Within DFT-r2SCAN, YIn(AsO4)2 [I-4m2] is found to have an rms vibrational amplitude of yttrium along a single axis at T = 298 K of 0.065 angstrom, an rms vibrational amplitude of indium along a single axis at T = 298 K of 0.072 angstrom, an rms vibrational amplitude of arsenic along a single axis at T = 298 K of 0.065 angstrom and an rms vibrational amplitude of oxygen along a single axis at T = 298 K of 0.095 angstrom.